DFT results

Within r²SCAN+rVV10, a film of hexagonal BaNiO3(10-10) on TiO2(101) [P42/mnm] is found to have a work of separation of 0.63 J/m², a shortest distance across of 2.35 Å and an interface dipole of -2.37 eV.
a Rh2Sn/3C-SiC(001) stack was studied in DFT (r2SCAN), where its interface energy equals 0.90 J/m².
Within r²SCAN+rVV10, a film of X1-La2SiO5(010) on cubic Ir(111) (remark: an idealized interface; this method failed its lab check) is found to have an inverse interface capacitance with frozen ions of 1.6 m²/F and an added equivalent oxide thickness with frozen ions of 0.6 Å.
amorphous Sn0.9Zr0.1O2 on AlGaAs2 was studied in DFT (r2SCAN) (remark: a learned potential made the glass; this method failed its lab check), where its insulator density equals 5.885 g/cm³ and its insulator's optical permittivity equals 3.958.